Computed values

| Compound | Symmetry | Method | ΔE(VB1–VB2) [eV] |
|---|---|---|---|
| C₉H₆S₂ | P-1 | r²SCAN+rVV10 | 0.07 |
| Cd₂(SeO₃)F₂ | Pnma | r2SCAN | 0.00 |
| C₁₉H₁₂INO | P2₁ | r²SCAN+rVV10 | 0.00 |
| Na₂LiBr₃ | Immm | r²SCAN+rVV10 | 0.00 |
| CsSnAs | C2/m | r²SCAN+rVV10 | 0.78 |
| Tl2CdBr2F2 | I4/mmm | r²SCAN+rVV10 | 0.05 |
| Rb₃LaAc₂O₆ | C2/m | r2SCAN | 0.03 |
| Tl₆IBr₅ | C2/m | r²SCAN+rVV10 | 0.41 |
| C₂₄H₂₂N₄O₆ | P-1 | r²SCAN+rVV10 | 0.22 |
| Na₂BeB₂O₅ | C2/c | r2SCAN | 0.00 |
| CsKCdF4 | I4mm | r2SCAN | 0.01 |
| Rb₃SmTm₂S₆ | C2/m | r²SCAN+rVV10 | 0.00 |
| pyrochlore Bi₂Sn₂O₇ | Fd-3m | r2SCAN | 0.00 |
| (CH₆N₃)(BF₄) | R3m | r²SCAN+rVV10 | 0.00 |
| RbV2O4(IO3)3 | Ima2 | r2SCAN | 0.00 |
| SrMgSe₂ | R-3m | r²SCAN+rVV10 | 0.14 |